formula	space group	functional	remark	result	measured
BiScWO6	P-31c	DFT-r2SCAN	-	shear modulus of elasticity 66.8 GPa; Young's modulus of elasticity 173 GPa; Poisson's ratio 0.30; ρ 7.41 g/cm³; bulk modulus (K) 135 GPa; A^U 0.60	-
tungsten telluride (WTe2)	R3m	r²SCAN+rVV10	-	V/N 25.9 Å^3/atom	-
PuSnBr5	P2_1/m	DFT-HSE06	-	calculated min. direct gap 2.82 eV	-
AgNiF5	C2/c	r²SCAN+U	-	electron DOS mass mde 13 mₑ; CB effective density of states at room temperature 1.2e+21 cm^-3; separation between the lowest conduction band and the next one of the same spin 0.00 eV; mh* 3.3 mₑ; hole DOS effective mass 8.7 mₑ; effective density of states at the valence band edge at room temperature 6.5e+20 cm^-3	-
Sc2AuAlC	P4/mmm	DFT-r2SCAN	-	nearest-neighbour bond length d(Al–C) 1.95 angstrom; nearest-neighbour bond length d(Sc–C) 2.27 angstrom; nearest-neighbour bond length d(Sc–Au) 2.99 angstrom	-
MgCrSF5	P-1	r²SCAN+U	-	B/G ratio 1.56; vl 5.61 km/s; transverse sound velocity 3.30 km/s; mean sound speed 3.65 km/s; TD 456 K; theoretical minimum κL 1.2 W/(m·K)	-
Sc2ZrRh5Ge2	P4/mbm	DFT-r2SCAN	-	abs(CQ) for Zr 7.65 MHz; highest pure quadrupole resonance frequency of zirconium 2.30 MHz; electric field gradient Vzz at Ge -3.79 ×10²¹ V/m²; (Vxx − Vyy)/Vzz at the Ge site 0.24; abs(CQ) for Ge 18.0 MHz; highest pure quadrupole resonance frequency of germanium 2.98 MHz	-
Ca2Pd4Ge3Si	P-4m2	DFT-r2SCAN	-	unscreened free-electron (Drude) plasma energy 5.36 eV; smallest eigenvalue of the unscreened plasma frequency tensor 3.69 eV; lowest plasmon energy 13.15 eV; −ε1/ε2 at 633 nm 1.1; fraction of incident sunlight absorbed by an opaque specimen 30 %; luminous transmittance of a 10 nm thick film 42 %	-
NiGa	C2/m	DFT-r2SCAN	-	formation enthalpy -0.39 eV per atom	NiGa (B2, Pm-3m): formation enthalpy -91 kJ/mol
CsCaScBr6	P312	r²SCAN+rVV10	-	Cs 5p orbital occupancy per atom 6.0; occupied Cs 5p band centre relative to the VBM -6.28 eV; Sc 3d orbital occupancy per atom 1.5; Br 4p orbital occupancy per atom 5.6; occupied Br 4p band centre relative to the VBM -1.00 eV	-
Pt2TiSi	Cmcm	DFT-r2SCAN	metallic, and in good metals electrons carry most of the heat	B/G ratio 2.91; vl 4.99 km/s; transverse sound velocity 2.42 km/s; mean sound speed 2.72 km/s; TD 329 K; theoretical minimum κL 0.90 W/(m·K)	-
ThSnI6	P-31c	r²SCAN+rVV10	-	shear modulus of elasticity 9.1 GPa; Young's modulus of elasticity 23.5 GPa; Poisson's ratio 0.29; ρ 5.32 g/cm³; bulk modulus (K) 18.9 GPa; A^U 0.35	-
Ba2IrZn2	C2/m	DFT-r2SCAN	-	L* 75; CIELAB a* -1; CIELAB b* 0.00; CIE 1976 a,b chroma 1	-
RbPuSn2Br8	P-1	r²SCAN+rVV10	-	electron DOS mass mde 10 mₑ; CB effective density of states at room temperature 8.5e+20 cm^-3; separation between the lowest conduction band and the next one of the same spin 0.01 eV; absolute energy difference between the majority- and minority-spin conduction band edges 1.54 eV; hole DOS effective mass 12 mₑ; effective density of states at the valence band edge at room temperature 1e+21 cm^-3	-
CsZnAs	P-6m2	r²SCAN+rVV10 shifted to the HSE06 gap	-	static index of refraction (electronic only) 2.82; electronic dielectric constant 7.96; 589 nm refractive index 3.20; long-wavelength birefringence 0.675; birefringence value (Δn) at λ = 589 nm 0.756; direct optical absorption onset E_onset at 1 μm⁻¹ 1.23 eV	-
SrLaAgS3	Cmcm	r²SCAN+rVV10	-	electric field gradient Vzz at Ag 3.26 ×10²¹ V/m²; (Vxx − Vyy)/Vzz at the Ag site 0.40; electric field gradient Vzz at Sr -3.48 ×10²¹ V/m²; (Vxx − Vyy)/Vzz at the Sr site 0.42; abs(CQ) for Sr 25.7 MHz; highest pure quadrupole resonance frequency of strontium 4.22 MHz	-
Y2Fe7	R-3m	DFT-r2SCAN	-	NN Fe–Fe separation 2.45 angstrom; nearest-neighbour bond length d(Y–Fe) 2.99 angstrom	-
Co7Pd	P-6m2	DFT-r2SCAN	-	Co 3d orbital occupancy per atom 7.7; EF-referenced center of mass of the occupied Co 3d partial DOS -2.71 eV; Pd 4d orbital occupancy per atom 9.3; EF-referenced center of mass of the occupied Pd 4d partial DOS -4.12 eV	-
MnPdAuAl	F-43m	DFT-r2SCAN	-	V/N 15.3 Å^3/atom	-
Ti5VIr2	P-4m2	DFT-r2SCAN	-	average spin moment per V atom including induced moments 0.63 Bohr magnetons	-
BaVN2	Cmce	r²SCAN shifted to the HSE06 gap	-	calculated absorption threshold measured from the band-gap energy 0.13 eV; direct optical absorption onset E_onset at 10 μm⁻¹ 1.39 eV; direct absorption coefficient at 589 nm 34 per μm; limiting efficiency of a 0.5-micrometre-thick solar cell based on the direct absorption spectrum 29.1 %	-
RbAgPuTe2S	P2_1/m	r²SCAN+rVV10	-	maximum local spin magnetic moment μ_spin within a sphere 4.38 Bohr magnetons	-
Cr2Rh3Ir4	C2/m	DFT-r2SCAN	-	⟨V_Bader⟩(Cr) 9.1 Å³; ⟨V_Bader⟩(Rh) 13.9 Å³; ⟨V_Bader⟩(Ir) 16.0 Å³	-
ScZrRuAg	P4mm	DFT-r2SCAN	-	electric field gradient Vzz at Sc -0.08 ×10²¹ V/m²; (Vxx − Vyy)/Vzz at the Sc site 0.00; abs(CQ) for Sc 0.445 MHz; highest pure quadrupole resonance frequency of scandium 0.095 MHz; electric field gradient Vzz at Zr 1.23 ×10²¹ V/m²; (Vxx − Vyy)/Vzz at the Zr site 0.00	-
RbMnZnH6	P-6m2	DFT-r2SCAN	-	electric field gradient Vzz at Rb -2.74 ×10²¹ V/m²; (Vxx − Vyy)/Vzz at the Rb site 0.00; abs(CQ) for Rb 8.84 MHz; highest pure quadrupole resonance frequency of rubidium 4.42 MHz; electric field gradient Vzz at Mn -8.43 ×10²¹ V/m²; (Vxx − Vyy)/Vzz at the Mn site 0.00	-
FePt2	Cmcm	DFT-r2SCAN	metallic, and in good metals electrons carry most of the heat	B/G ratio 2.69; vl 4.48 km/s; transverse sound velocity 2.23 km/s; mean sound speed 2.51 km/s; TD 306 K; theoretical minimum κL 0.84 W/(m·K)	-
K3Gd(BH4)6	P21/c	DFT-r2SCAN	-	electric field gradient Vzz at Gd 2.04 ×10²¹ V/m²; (Vxx − Vyy)/Vzz at the Gd site 0.65; abs(CQ) for Gd 62.6 MHz; highest pure quadrupole resonance frequency of gadolinium 33.4 MHz	-
TiIr2	Cmmm	DFT-r2SCAN	-	plasma frequency 5.13 eV; r.m.s. Fermi speed 5.14 ×10⁵ m/s; bulk resistivity × electron mean free path 10.2 ×10⁻¹⁶ Ω m²; smallest intraband plasma frequency 3.86 eV; largest principal plasma frequency 5.71 eV; resistivity–mean free path product along the best axis 8.35 ×10⁻¹⁶ Ω m²	-
Hf2CoIr2CuGa2	P-4m2	DFT-r2SCAN	-	V/N 15.1 Å^3/atom	-
Ba2FeO3F	P4/nmm	r²SCAN+U	-	shear modulus of elasticity 42.9 GPa; Young's modulus of elasticity 112 GPa; Poisson's ratio 0.30; ρ 5.93 g/cm³; bulk modulus (K) 92.6 GPa; A^U 0.61	-
K2SnBi2	C2/m	r²SCAN+rVV10	-	Sn 5s PDOS at EF (states/eV/Sn atom) 0.030; Sn 5p PDOS at EF (states/eV/Sn atom) 0.029; Bi 6s PDOS at EF (states/eV/Bi atom) 0.003; Bi 6p PDOS at EF (states/eV/Bi atom) 0.072	-
Ba6RhN2Br3	C2/m	r²SCAN+rVV10	-	electric field gradient Vzz at Rh -2.22 ×10²¹ V/m²; (Vxx − Vyy)/Vzz at the Rh site 0.01; electric field gradient Vzz at N 0.94 ×10²¹ V/m²; (Vxx − Vyy)/Vzz at the N site 0.02; abs(CQ) for N 0.465 MHz; highest pure quadrupole resonance frequency of nitrogen 0.351 MHz	-